[DFT (PBE)] Ag4SSe (Amm2): bulk modulus B = 24 GPa
[DFT (PBE)] TiZnCSe (R3m, rhombohedral): bulk modulus B = 54 GPa
[CHGNet 0.3.0 (machine-learned potential)] Cd2BaP2 (P-3m1, trigonal): bulk modulus B = 34 GPa
[PET-OMAD-S (machine-learned potential)] Ge2C (Fd-3m, cubic): bulk modulus B = 57 GPa
[DFT (r2SCAN)] NaMgBi (P4/nmm): bulk modulus B = 26 GPa
[PET-OMat-S (machine-learned potential)] Cd3Mg (P-6m2, hexagonal): bulk modulus B = 38 GPa; vs measured: Cd3Mg (P63/mmc): bulk modulus = 40.1 GPa (Voigt average from measured stiffnesses)
[SevenNet-l3i5 (machine-learned potential)] Ba2SnPbO6 (P4/mmm): bulk modulus B = 116 GPa
[optB88-vdW] TiSSe (P3m1, trigonal), same cell size and shape as HfSSe: bulk modulus B = 17 GPa